DFT results

crystal; symmetry; theory; result
In2CuPd; P4/mmm, #123; r²SCAN; "resistivity times mean free path, ρλ (in the basal plane) 11.58 10⁻¹⁶ Ω m²; resistivity times mean free path, ρλ (along c) 11.18 10⁻¹⁶ Ω m²"
RuIrNiAl3; P3m1; PBEsol; "resistivity times mean free path, ρλ (in the basal plane) 13.10 10⁻¹⁶ Ω m²; resistivity times mean free path, ρλ (along c) 14.56 10⁻¹⁶ Ω m²; Poisson's ratio (Hill average) 0.316; longitudinal speed of sound in a polycrystal 5.944 km/s; transverse speed of sound in a polycrystal 3.085 km/s; elastic Debye temperature 439.6 K"
ZnIn; I41/amd, #141; r²SCAN; "resistivity times mean free path, ρλ (in the basal plane) 7.075 10⁻¹⁶ Ω m²; resistivity times mean free path, ρλ (along c) 5.622 10⁻¹⁶ Ω m²"
AgB; P-3m1, #164; PBEsol; "resistivity times mean free path, ρλ (in the basal plane) 6.749 10⁻¹⁶ Ω m²; resistivity times mean free path, ρλ (along c) 11.28 10⁻¹⁶ Ω m²"